{"compound": "CH3O* → CH3* + O* on Si/Ti-terminated Ti5Si3(0001)", "method": "RPBE//rev-vdW-DF2", "remark": "not checked against measurements; its magnetic state may differ from rev-vdW-DF2's; the program warned about an electronic state; an adsorbed atom has sunk below the surface", "reaction energy at infinite separation of the adsorbed species [eV]": -2.19}
{"compound": "gas-phase DEA reaction PbH4 + e⁻ → PbH3⁻ + H", "method": "PBE0-D3(BJ)//ωB97X-D3(BJ)", "remark": "not checked against measurements", "thermochemical reaction threshold ΔE(0 K) [eV]": 0.61}
{"compound": "SiO2 on Si(001) (model 4)", "system": "O atom (bonded to 2 Si at 1.60 Å with an angle of 148°; 3.4 Å from the defect's centre; 6.6 Å into the amorphous SiO2 from the interface) at a Si dangling bond (backed by three O) (charge 0; spin moment 1 μB; 3.3 Å into the amorphous SiO2 from the interface) in a stack", "method": "PBEsol ΔSCF on HSE06 geometries", "remark": "atoms' shifts narrowly missed their lab check; one small model of the interface; the mean of any spin-split line", "O 1s CLS vs. mean BE inside defect-free a-SiO2 [eV]": -0.10}
{"compound": "Sc-doped wurtzite AlN with Sc on 27.1% of cation sites", "system": "(0001)-oriented film at +1% epitaxial strain, biaxial, one Al35Sc13N48 special quasirandom structure, uniform switching through the hexagonal layered (h-BN-type) phase", "method": "DFT (r2SCAN)", "½ΔP on switching, c-axis component [μC cm⁻²]": 110.3}
{"compound": "F-43m GaAs containing 6.9×10²⁰ cm⁻³ of Ge_Ga defects (3.12% of Ga sites)", "system": "regularly spaced neutral dopants, constrained to the pristine r2SCAN cell, no SO coupling", "method": "HSE06 on r2SCAN geometries", "remark": "not checked against measurements; one dopant per cell can't show mixed charge states", "n/N_D": 1}
{"compound": "the reaction CH3CH2OH* → CH2CH2OH* + H* on Rh(111) precovered with 6.0 Cl per nm²", "system": "1.01 nm² cell", "method": "optB88-vdW//rev-vdW-DF2", "remark": "the same calculation in rev-vdW-DF2 missed its lab check on clean surfaces' barriers", "energy barrier for the surface reaction from the adsorbed initial state [eV]": 0.93, "E_a,rev (from separately adsorbed products) [eV]": 0.51, "change in apparent activation energy relative to the clean surface, both measured from the gas phase [eV]": 0.03}
{"compound": "a-InGaZnO4 obtained at a quenching rate of 270 K ps⁻¹", "system": "O atom (bonded to 1 In, 1 Ga and 2 Zn; 3.10 Å from the defect) at interstitial H (charge +1; as a hydroxyl; nearest metals Ga at 2.3 Å, Ga at 2.5 Å, In at 3.2 Å, Ga at 3.4 Å and In at 3.5 Å)", "method": "HSE06 on r2SCAN geometries", "remark": "such values missed their lab check; a learned potential made the glass; includes a lasting rearrangement of the glass; the sign means little, as η is near 1", "¹⁷O quadrupole coupling constant (C_Q) [MHz]": -2.94}
{"compound": "the gas-phase ligand exchange Pt(MeCp)(CH3)3 + Zn(C2H5)2 → Pt(C2H5)(MeCp)(CH3)2 + Zn(C2H5)(CH3)", "method": "transition-state theory with Eckart tunneling on PBE0-D3(BJ)//ωB97X-D3(BJ)", "remark": "not checked against measurements; a far lower saddle may exist; another path may be far faster", "log10 k at 100 °C (high-pressure limit, k in cm³ molecule⁻¹ s⁻¹)": -40.5, "log10 k at 200 °C (high-pressure limit, k in cm³ molecule⁻¹ s⁻¹)": -35.6, "log10 k at 300 °C (high-pressure limit, k in cm³ molecule⁻¹ s⁻¹)": -32.3, "log10 k at 400 °C (high-pressure limit, k in cm³ molecule⁻¹ s⁻¹)": -29.9}
{"compound": "O vacancy near the interface of SiO2 on Si-strained Si0.5Ge0.5(001)", "system": "0.9 Å into the Si0.5Ge0.5 from interface 1, total charge 0, reaction: Si-Si + H2 → Si-H + H-Si", "method": "HISS", "remark": "one path at one site in one model; not checked against measurements", "reverse reaction barrier [eV]": 2.34}
{"compound": "gaseous BCl3(thf)", "system": "name: trichloro(tetrahydrofuran)boron", "method": "ωB97X-D3(BJ)", "center-to-ligand d_min(B–Cl) [Å]": 1.817, "maximum B–Cl distance (central atom to ligand) [Å]": 1.838, "B–O interatomic distance [Å]": 1.579, "θ_Cl-B-Cl [degrees]": 113, "bond angle ∠(Cl–B–O) [degrees]": 106}
{"compound": "gas-phase reaction Hf(GeH3)Cl3 → HfCl3 + GeH3", "method": "PBE0-D3(BJ)", "Hf-Ge bond distance to the departing ligand in the reactant complex [Å]": 2.717, "total Wiberg-Mayer bond index to the leaving ligand": 0.90, "compliance-based force constant of the bond that breaks [N/m]": 120, "QTAIM charge of the leaving ligand in the reactant [e]": -0.38, "bond snapping energy (electronic, unrelaxed fragments) [kJ mol⁻¹]": 272}
{"compound": "CoSi2 (cobalt disilicide)", "space_group": "Fm-3m, #225", "system": "Fe_Co defect", "method": "LAK + defect scattering theory", "remark": "not checked against measurements", "dilute-limit defect resistivity per at.% [μΩ cm per at.%]": 1.30}
{"compound": "SiC (carborundum)", "space_group": "P63mc, #186", "system": "C_Si at the (4,1) SF on (0001), 4H, Zhdanov sequence towards the Si face, q = 0", "method": "r2SCAN (VASP)", "remark": "not checked against measurements", "stacking-fault segregation energy (site closest to the fault plane, bulk k-site reference, negative if favorable) [eV]": 0.015, "segregation energy at the most favorable site near the fault (relative to the bulk cubic site, negative if bound) [eV]": -0.011}
{"compound": "a-In–Ga–Zn–O with cation ratio In:Ga:Zn = 2:1:3", "system": "In atom (bonded to 6 O; 2.72 Å from the defect) at interstitial H (charge -1; as a hydroxyl; nearest metals Zn at 2.5 Å, Zn at 2.6 Å, In at 2.7 Å, In at 2.9 Å and Zn at 2.9 Å)", "method": "DFT (r2SCAN)", "remark": "not checked against measurements; a learned potential made the glass; it may ionize in a larger cell; metals trap two of the electrons, and in HSE06 such forms are almost never as stable as charge +1; without the cell's charged background, about 0.2 eV higher per unit of positive charge; with the core hole its sign may differ", "initial-state In 1s core-level binding energy shift relative to the In average in the defect-free film [eV]": 0.59, "initial-state chemical shift of the In 1s XPS binding energy from the same atom's defect-free value [eV]": -0.02}
{"compound": "tetragonal germanium(IV) oxide", "system": "Va_O defect, net charge 0 e", "method": "DFT (r2SCAN)", "remark": "the vacancy's electrons may be shared out unevenly", "avg. Bader charge (2 O sites, 3.2 Å from defect center) [e]": -1.29, "net Bader charge of one oxygen atom located 3.9 Å from the centre of the defect [e]": -1.31}
{"compound": "gas-phase dissociative ionization e⁻ + B(OiPr)3 → B(OiPr)2 + OiPr⁺ (rearranged) + 2 e⁻", "method": "PBE0-D3(BJ)//ωB97X-D3(BJ)", "remark": "not checked against measurements", "thermochemical reaction threshold ΔE(0 K) [eV]": 11.23}
{"compound": "pair of neutral Ca and Zr atoms in vacuum", "system": "most stable electronic state found within the spin-unrestricted approach", "method": "scalar-relativistic MP2", "remark": "unlike r2SCAN's", "N↑ − N↓ at 0.6 Å separation": 0.00, "N↑ − N↓ at 0.8 Å separation": 0.00, "N↑ − N↓ at 1 Å separation": 2, "N↑ − N↓ at 1.8 Å separation": 0.00, "N↑ − N↓ at 2 Å separation": 0.00}
{"compound": "reaction 3 Mo(PF3)6(g) + 1/3 Si3H8(g) → Mo3Si(s) + 18 PF3(g) + 4/3 H2(g)", "method": "optB88-vdW//rev-vdW-DF2", "remark": "this method missed its lab check, putting depositions too far uphill", "reaction energy from total electronic energies [eV]": 8.21, "reaction free energy ΔG(T = 200 °C, p_i = 1 bar for each gas) [eV]": -5.45, "reaction free energy ΔG(T = 300 °C, p_i = 1 bar for each gas) [eV]": -8.01, "reaction free energy ΔG(T = 400 °C, p_i = 1 bar for each gas) [eV]": -10.53}
{"compound": "a-In–Ga–Zn–O with cation ratio In:Ga:Zn = 5:1:6", "system": "Ga atom (bonded to 4 O at 1.82 to 1.92 Å), sample 2, generated by quenching, no defect introduced", "method": "LAK on r2SCAN geometries", "remark": "such values missed their lab check; a learned potential made the glass", "NQCC C_Q for Ga-71 [MHz]": -15.9}
{"compound": "O2 on Ni-terminated δ-Ni2Si(100), indexed with b < a < c", "method": "RPBE//rev-vdW-DF2", "remark": "the same calculation in rev-vdW-DF2 missed its lab check on binding energies; some starts fell apart, so it may be short-lived", "ΔG_ads (harmonic approximation, 200 °C, 10 Pa) [eV]": 0.03, "ΔG_ads (harmonic approximation, 300 °C, 10 Pa) [eV]": 0.27, "ΔG_ads (harmonic approximation, 400 °C, 10 Pa) [eV]": 0.51}
{"compound": "HfCl4/TiN(111) (Ti-terminated, clean)", "system": "coverage 1.08 × 10¹⁴ cm⁻², molecular state", "method": "r2SCAN+rVV10", "remark": "the program warned about an electronic state; partly dissociated, with a bond stretched by over 18%; may include a change of the slab's magnetic state; the slab's magnetism is unchecked; the slab's magnetism is probably much exaggerated; at best metastable, as a reacted form is lower in r2SCAN+rVV10", "Q_Bader(adsorbate), net [e]": -2.05, "adsorption-induced work function change [eV]": -0.11, "absolute Hirshfeld spin moment of the adsorbate [μB]": 0.14}
{"compound": "gaseous MoCl2(CO)", "system": "name: carbonyldichloromolybdenum", "method": "B2GP-PLYP-D3(BJ)//ωB97X-D3(BJ)", "remark": "not checked against measurements; a ground state's spin is unsure", "vertical ionization potential [eV]": 8.61, "adiabatic ionization energy [eV]": 8.08, "electron affinity E(optimized neutral) − E(optimized anion) [eV]": 2.47}
{"compound": "MoF3* → MoF2* + F* on the Mo/N-terminated β-Mo2N(001) surface", "method": "harmonic transition-state theory on optB88-vdW//rev-vdW-DF2", "remark": "the same calculation in rev-vdW-DF2 missed its lab check on barriers", "lg(k_fwd/s⁻¹) at 200 °C": 8.6, "lg(k_fwd/s⁻¹) at 300 °C": 9.3, "lg(k_fwd/s⁻¹) at 400 °C": 9.8, "log10 k_b (s⁻¹ per site, unit coverages) at 300 °C": 8.3}
{"compound": "Chevrel phase CdMo6S8", "system": "after r2SCAN structural relaxation", "method": "LAK + Boltzmann transport with a constant relaxation time", "remark": "the same calculation in r2SCAN missed its lab check on Hall coefficients for a constant mean free path", "initial slope dρ_H/dB of the ordinary Hall resistivity for B ∥ a at 295 K (negative if electron-like) [×10⁻¹⁰ m³/C]": -0.222, "low-field ordinary Hall coefficient R_H at 295 K for B ∥ c [×10⁻¹⁰ m³/C]": -7.55, "direction-averaged ordinary low-field Hall coefficient R_H at 295 K (negative for electrons) [×10⁻¹⁰ m³/C]": -2.66}
{"compound": "CH3CH(ads) → CH3C(ads) + H(ads) on tetragonal MoSi2(110) (Mo/Si termination)", "method": "r2SCAN+rVV10//rev-vdW-DF2", "remark": "the same calculation in rev-vdW-DF2 missed its lab check", "energy barrier for the surface reaction from the adsorbed initial state [eV]": 0.16}
{"compound": "dissociation AlH(Me-amd)* → AlH* + Me-amd* on the Al/Ni-terminated NiAl(110) surface", "system": "Me-amd: N,N'-dimethylacetamidinate", "method": "optB88-vdW//rev-vdW-DF2", "remark": "this method puts whole depositions too far uphill", "reaction energy at infinite separation of the adsorbed species [eV]": 0.59}
{"compound": "Ce-doped polar orthorhombic HfO2 (Pca2₁) with Ce on 12.5% of cation sites", "system": "one Hf28Ce4O64 quasi-random supercell as a single-domain (111) film, equibiaxial strain of 0%, Voigt axes set with 1 on the long axis and 3 on the polarization vector counted from the fluorite structure", "method": "DFT (LDA)", "remark": "not checked against measurements", "stiffness tensor element c44 [GPa]": 89, "stiffness tensor element c55 [GPa]": 88, "stiffness tensor element c66 [GPa]": 125}
{"compound": "the gas-phase ion-pair formation e⁻ + MoO(acac) → MoO⁺ + acac⁻ + e⁻", "system": "acac: acetylacetonato", "method": "r2SCAN-D4//ωB97X-D3(BJ)", "remark": "not checked against measurements; a ground state's spin is unsure", "thermochemical reaction threshold ΔE(0 K) [eV]": 9.99}
{"compound": "surface decomposition of SiFI3* to SiFI2* + I* on the Si termination of NbSi2(10-12)", "method": "rev-vdW-DF2", "d_TS(Si-I), breaking bond [Å]": 2.81, "TS imaginary mode frequency with a frozen slab (absolute value) [cm⁻¹]": 21, "net Bader charge of the adsorbate at the transition state [e]": -0.35, "zero-point energy correction to the forward activation energy [eV]": -0.02}
{"compound": "TiO2(101) (anatase, clean surface)", "system": "ordered monolayer of the amine C12H27N (R-NH2 → RNH2*, R = dodecyl)", "method": "BEEF-vdW on rev-vdW-DF2 geometries", "remark": "not checked against measurements; a small difference, which magnifies errors", "ΔE per added molecule (2.58 → 3.45 molecules/nm², ΔE < 0 favorable) [eV]": -1.7, "ΔE per added molecule (3.45 → 5.17 molecules/nm², ΔE < 0 favorable) [eV]": -1.1}
{"compound": "Al3Sc (scandium trialuminide)", "system": "densely packed, square-faceted A step on the (111) facet, L12 structure, unreconstructed, one layer high, from the vicinal (112) surface with terraces 6.7 Å wide, lowest-energy edge termination in PBEsol at midway chemical potentials, whose least coordinated atom is Sc with 7 neighbours, with 0.33 more Sc atoms per period than the crystal and its terraces would have", "method": "RPBE on rescaled PBEsol geometries", "remark": "such dipoles came out smaller than the few measured ones", "electric dipole moment of one repeat length of step (positive for work function change ΔΦ < 0) [D]": 0.528}
{"compound": "bare, unpassivated (0001) surface of the α polymorph of Al2O3", "system": "F atom (bonded to C, and to Al of the surface) of intact adsorbed octafluorocyclobutane, surface concentration Γ = 0.73 nm⁻²", "method": "PBEsol ΔSCF on r2SCAN+rVV10 geometries", "remark": "its lab check passed, but had no case like this; less sure, as electrons probably drifted into a level that the hole pulls down", "F 1s core ionization energy (relative to the vacuum level of the surface with no adsorbate, calibrated using one experimental peak) [eV]": 694.80}